HSEsol gives Fe2Sr3O4Cl2 [#139] a volume of 15.6 Å³ per atom.
HSE03 predicts that SnPb3S4 [#15] (-1% uniaxial strain along [001]) has a calculated smallest direct gap of 0.283 eV.
PET-OMat-S (machine-learned potential) predicts that GaMnWC [#187] has a bulk modulus of 184 GPa.
r²SCAN gives Co7Ni3 [#12] a volume of 10.7 Å³ per atom.
PBEsol predicts that PdCoLa4N4 [#65] has a net moment of 0.15 μB per atom.
PBEsol predicts that InMg2SbO6 [#146] (+1% uniaxial strain along [0001]) has a median energy of the optical transitions of 8.526 eV, an energy relative to the unstrained cell of 0.627 meV/atom and a uniaxial stress, positive in tension of 2.034 GPa.
SCAN+rVV10 predicts that TiW2AlC2 [P63/mmc] (+3% biaxial strain in the (0001) plane, other dimensions held) has a density of states within about 0.4 eV of the Fermi level of 0.451 states/eV per atom.
PBEsol gives GaScLa2O6 [#12] an energy of formation of -3.18 eV per atom.
r²SCAN gives ordered FeCoSi0.25Ge0.75 [#2] a density of states within about 0.4 eV of the Fermi level of 0.613 states/eV per atom and a spin polarisation near the Fermi level of -47.54 %.
PBEsol predicts that ordered Mg0.5Cd0.5Cu2P2 [#12] has a density of states within about 0.2 eV of the Fermi level of 0.460 states/eV per atom.
HSE06 predicts that LiIn2S3I [Cm] has a density of 3.934 g/cm³, a mean distance to the nearest neighbour of 2.494 Å, a lattice constant a of 13.59 Å, a lattice constant b of 3.996 Å, a lattice constant c of 7.240 Å and a β of the conventional cell of 99.22 °.
PET-OMat-S (machine-learned potential) gives Pb4Au3CuEu2 [#21] (remark: doubtful: it relaxed to a cell whose proportions differ from the given one's by over 8%) a volume of 27.6 Å³ per atom.
HSE06 gives Fe4As3PSe4 [#1] (P1 order with 40% unlike pairs) an energy of formation of -0.05 eV per atom.
r²SCAN+D3(BJ) gives C10H10O4S2 [P-1] a hole mass (harmonic mean over directions) of 1.523 m_e.
HSE06+D3(BJ) gives C6Cl4S4 [#14] (+1.2% uniaxial strain along [001]) a mean electron mass of 1.28 electron masses.
PBEsol gives LaGaAsBi [#20] (at 0.5 GPa) a volume of 25.6 Å³ per atom.